Computed values

1. C5H9NO6S (P-1), -1.5% uniaxial strain along [001]: DD-r2SCANH calculated min. direct gap 6.854 eV
2. AuPt₂ (Fd-3m): EAM (force field) atomic volume 16.4 Å³/atom
3. Ga₂ZnO₄ (Cmcm): PBEsol atomic volume 9.5 Å³/atom
4. NiCo₃Zr₄Si₄ (I-42m), +1.5% biaxial strain parallel to (001): PBEsol+DMFT maximum long-time d-shell magnetic moment in the paramagnetic phase 0.383 Bohr magnetons, maximum equal-time d-shell moment 1.424 Bohr magnetons, quasiparticle mass enhancement 1.261
5. NiMn₂PdPt₂Fe₂ (C2/m): PBEsol atomic volume 13.1 Å³/atom
6. CsHgTlCl6 (P312): r2SCAN me* 1.03 m_e
7. Mg₂SiS₄ (P-3m1): PBEsol strong optical absorption onset E_onset at 10 μm⁻¹ 3.975 eV, optical reflectance for 589 nm light 19.36 %, n at 589 nm 2.571, optical extinction coefficient at a wavelength of 589 nm 0.000, n at 193 nm 2.800, optical extinction coefficient at a wavelength of 193 nm 1.646
8. YAlO2S (P4mm): HSE06 a-axis length 3.643 Å, c-axis lattice parameter 5.464 Å, mass density 4.122 g/cm³, mean nearest-neighbour distance 2.046 Å, shortest Al–X distance (X in the first shell) 1.895 Å, longest Al bond length in the first coordination shell 1.895 Å